Calculations on an N atom (in C10H24MoN3; bonded to 2 C and Mo) of the adsorbed product of the step O-H* + Mo(NtBu)2(NMe2)2 → O-Mo(NtBu)2(NMe2)* + HNMe2 on α-cristobalite SiO2(101) slab with single (Q3) silanols at a coverage of 4.9 nm⁻² (surface concentration Γ = 0.61 nm⁻²) with r2SCAN ΔSCF on r2SCAN+rVV10 geometries (remark: its lab check passed, but had no case like this; the product may have lower forms) yield a BE(N 1s) relative to E_vac of the surface prior to adsorption (single-line experimental calibration) of 403.96 eV.
Calculations on adsorbed CO on a bare monoclinic HfO2 (001) surface (0.95 intact molecules per nm²) with r2SCAN+rVV10 (remark: the surface is metastable, as it has a lower form; a bond of the surface opens) yield an adsorbate charge state from Bader charge analysis (net charge, electron gain negative) of -0.09 e and an adsorbate-induced shift of the vacuum level of 0.22 eV.